DFT results

compound  case  method  remark  result
hydroxylated (0001) surface of α-Al2O3 with a bridging OH density of 15.3 nm⁻²  O atom (in a molecule with no bond to the surface; bonded to C; accepting 2 H bonds from O) of intact adsorbed HCOOH, adsorbed at an areal density of 0.73/nm²  r2SCAN ΔSCF on r2SCAN+rVV10 geometries  -  core-level O 1s binding energy (from the vacuum level of the adsorbate-free surface, calibrated to one measured line) 536.93 eV; core-level O 1s binding-energy shift (relative to the substrate's own line) 2.69 eV; initial-state part of the O 1s shift (relative to the substrate's own line) 1.77 eV; final-state (screening) part of the O 1s shift (relative to the substrate's own line) 0.92 eV
clean (001)-oriented monoclinic HfO2 surface  O atom (in C5H7O2; bonded to C, and to 2 Hf of the surface) of reacted acetylacetone (enol) (split into C5H7O2 (on Hf) and H (on O)), adsorbed at an areal density of 0.95/nm²  HSE06 ΔSCF on r2SCAN+rVV10 geometries  its lab check passed, but had no case like this; the surface is metastable, as it has a lower form; other products may be lower  core-level O 1s binding energy (from the vacuum level of the adsorbate-free surface, calibrated to one measured line) 538.24 eV; core-level O 1s binding-energy shift (relative to the substrate's own line) 2.19 eV
amorphous SiO2 surface at a coverage of 4.1 OH per nm²  surface O atom (bonded to Si, and to Zr of the adsorbate; 0.4 Å below the adsorbate-free surface's top heavy atom) beside reacted Zr(NEtMe)4 (turned into C12H34N4Zr (with H2 from the slab, on O)), adsorbed at an areal density of 0.69/nm²  HSE06 ΔSCF on r2SCAN+rVV10 geometries  its lab check passed, but had no case like this; one small patch, and a learned potential made the glass; the surface is metastable, as it has a lower form; other products may be lower  core-level O 1s binding energy (from the vacuum level of the adsorbate-free surface, calibrated to one measured line) 536.86 eV; core-level O 1s binding-energy shift (relative to the substrate's own line) -1.31 eV